Computed values

Task: estimate the r2SCAN with HSE06 band edges result for a Mn-on-Pd substitution in Pd2La2O5 in P4_2/m.
Answer: number of unpaired electrons (q = +1) 4 and number of unpaired electrons (q = 0) 3

Task: estimate the r2SCAN with HSE06 band edges result for the N vacancy in TaSr2N3 in C2/c (8f site at (0.17, 0.34, 0.37)) (remark: further charges may be stable).
Answer: number of unpaired electrons (q = +2) 1, number of unpaired electrons (q = +1) 0.00, number of unpaired electrons (q = 0) 1 and number of unpaired electrons (q = -1) 0.00

Task: estimate the r2SCAN+rVV10 with HSE06 band edges result for S on Se's site in InSe3 in P1 (site 1a at 0.56 0.9 0.86) (remark: further charges may be stable).
Answer: number of unpaired electrons (q = +1) 1, number of unpaired electrons (q = 0) 0.00 and number of unpaired electrons (q = -2) 0.00

Q: What does r2SCAN+rVV10 with HSE06 band edges give for interstitial Se in CdZnSe2 in R3m?
A: The number of unpaired electrons (q = +1) is 1 and the number of unpaired electrons (q = 0) is 0.00.